First-principles data

- zinc-blende silicon carbide, Pd(Si) defect: r2SCAN with HSE06 band edges no-phonon line energy for hole trapping by the defect in charge state 0 1.23 eV, dFC (hole capture, initial charge state 0) 0.24 eV, average vibrational quantum for hole capture by a center of charge 0 78 meV, lower bound on the HR factor for hole capture at charge 0 3.0, classical barrier ΔEb for non-radiative hole capture in the 0 charge state 1.04 eV, free-to-bound emission linewidth at room temperature (hole capture in charge state 0) 0.34 eV
- delta-MoN [P63mc]: optB88-vdW//rev-vdW-DF2 (remark: not checked against measurements) enthalpy of formation at 298 K from solid Mo and N2 gas at 1 bar (harmonic approximation) -0.575 eV atom⁻¹
- ZnO (wurtzite), Mg content 33.3% of cation sites, (0001) thin film, in-plane biaxial strain 0%, one Zn32Mg16O48 quasirandom supercell, homogeneous ferroelectric switching along the path through the planar h-BN-like configuration: r2SCAN+rVV10 (remark: this method missed its lab check; real films switch at far lower fields) intrinsic coercive field for forward switching, from the steepest slope of the energy path 23.6 MV/cm, intrinsic coercive field from the maximum slope of the switching path, backward 23.7 MV/cm
- reaction IrCl(CO)3(g) + 1/6 B2H6(g) → Ir(s) + 1/3 BCl3(g) + 3 CO(g) + 1/2 H2(g): CCSD(T) with measured sublimation enthalpies reaction enthalpy at 298 K 0.81 eV
- gas-phase dissociative electron attachment e⁻ + 1,3-C4H6 → CH2CHCCH2⁻ + H, parent molecule: 1,3-butadiene: CCSD(T)//ωB97X-D3(BJ) (remark: not checked against measurements) 0 K thermochemical limit for the reaction 3.56 eV
- amorphous InGaZnO4 with 6.9 OH/nm², reaction SiMe3(NMe2) → SiMe3* + NMe2* (SiMe3(NMe2) = (dimethylamino)trimethylsilane), supercell area of 1.16 nm²: r2SCAN+rVV10 (remark: one patch of a glass that a learned potential made; the slab has a lower form) dTS(Si–O) of the bond formed in the reaction 2.11 Å, dTS(N–Ga) of the bond formed in the reaction 2.00 Å, dTS(Si–N) of the bond cleaved in the reaction 1.93 Å, TS imaginary frequency (lower bound) 58 cm-1
- HNMe2 adsorbed on bare AlN(10-10), not dissociated, surface concentration 1.08E14 cm-2: HSE06-D3//r2SCAN+rVV10 (remark: not checked against measurements) E_ads (negative for stable adsorption) -2.33 eV
- diamond-cubic germanium, Si(Ge)–Sn(Ge) center, at the measured lattice, charge 0, C3v symmetry, local vibrational mode: the 2nd highest of 2, mainly a stretch of Sn-Si: r2SCAN isotopic shift Δν in the harmonic approximation (³⁰Si relative to ²⁸Si at the Si atom of the defect) -10.8 cm-1
- wz-CoO(0001) with 5.7 bridging OH nm⁻², as a model of the native oxide on cobalt, reaction OH* + BuPO3H2 → O2P(OH)Bu* + H2O (BuPO3H2 = butylphosphonic acid), A = 1.40 nm², P = 10 Pa: transition-state theory on r2SCAN+rVV10 (remark: not checked against measurements; an upper limit; with estimated vibrations) Ea,des of the gaseous product at 250 °C (Arrhenius) 1.30 eV, log10 of the pre-exponential factor for product desorption in s⁻¹ at 250 °C 16.0, log10[k_des(product) (s⁻¹)] at 250 °C 3.4
- α-Al2O3 [R-3c], Si on Al's site, charge +1, no free-carrier scattering, 1e20 defects/cm³, averaged over directions: HSE06 (partly with r2SCAN force constants) + T-matrix and Boltzmann transport (remark: the same calculation in r2SCAN missed its lab check on dopants that give free carriers; the defect's scattering is probably a little low) κL reduction at room temperature 3.7 %, increase in thermal resistivity at room temperature 1.0 m K/kW
- hexagonal tantalum nitride [P-6m2], WC-type, [0001] tension under a constant hydrostatic tensile stress of 2 GPa, other stress components relaxed, stress and strain relative to the hydrostatic state: r2SCAN length of the most stretched Ta–N bond at 0% tensile strain 2.230 Å, length of the most stretched Ta–N bond at 1% tensile strain 2.237 Å, length of the most stretched Ta–N bond at 2.5% tensile strain 2.248 Å, length of the most stretched Ta–N bond at 5% tensile strain 2.268 Å, length of the most stretched Ta–N bond at 7.5% tensile strain 2.289 Å, length of the most stretched Ta–N bond at 10% tensile strain 2.311 Å
- gas-phase dissociative ionization e⁻ + W(CO)5(CNMe) → W(CO)4(CNMe) + CO⁺ + 2 e⁻, CNMe: methyl isocyanide: r2SCAN-D4//ωB97X-D3(BJ) (remark: not checked against measurements) 0 K thermochemical limit for the reaction 15.90 eV
- Al–O bond cleavage by NH3 in the aluminum silicate cluster model Al(OH)2(H2O)-OSi(OH)3 in aqueous solution, 3 extra explicit H2O, [etchant] = 1 M, incoming ligand coordinates to the metal first: ωB97M-V/SMD//B3LYP-D4 (remark: this method missed its lab check; includes the metal's uptake of water; the metal may hold too few waters; forms with a further bridge, which can be much lower, were left out) Eel(reactant complex) − Eel(separated reactants) -116.9 kJ/mol, electronic energy ΔE of the first TS (formation of the aluminum-nitrogen bond) with the isolated reactants as zero -62.3 kJ/mol, Eel(INT1, bond intact, new non-water group on the metal) − Eel(separated reactants) -94.2 kJ/mol, electronic energy of TS2 (2 H transfers) relative to the separated reactants -57.6 kJ/mol, electronic energy of the second intermediate (bond intact, new non-water ligand on the metal) relative to separated reactants -75.3 kJ/mol, ΔEel of the Al–O bond-breaking transition state TS3 vs. separated reactants -65.2 kJ/mol
- CH3C(CH3)C(CH3)CH3_ads → CH3C(CH2)C(CH3)CH3_ads + H_ads on aluminum-terminated RuAl(100): harmonic transition-state theory on r2SCAN+rVV10//rev-vdW-DF2 (remark: the same calculation in rev-vdW-DF2 missed its lab check on barriers) log10(kf/s⁻¹) at 200 °C 2.7, log10(kf/s⁻¹) at 300 °C 4.5, log10(kf/s⁻¹) at 400 °C 5.7, log₁₀(k_−1/s⁻¹), reverse step, per site with θ = 1 for each reacting adsorbate, T = 300 °C 0.1, log10 of the reactive sticking coefficient at 300 °C -10.6
- COOH(a) → CO2(a) + H(a) step on the C49-TiSi2(021) slab terminated by Si (bulk cell with a < c < b): RPBE//rev-vdW-DF2 activation barrier relative to the adsorbed reactant 0.97 eV
- cubic gold [Fm-3m], H(i) defect: r2SCAN (remark: not checked against measurements) formation energy relative to the most stable H site 0.00 eV